DFT results

Task: estimate the optB86b-vdW result for a 2D slab of ordered Hf0.5Zr0.5S2 (in the HfTiS4 lattice).
Answer: valence band maximum below the vacuum level 6.28 eV

Q: What does DFT-PBEsol give for a 2D slab of ordered GeS0.5Se1.5 (in the Hf2SSe3 lattice)?
A: The valence band maximum below the vacuum level is 6.07 eV.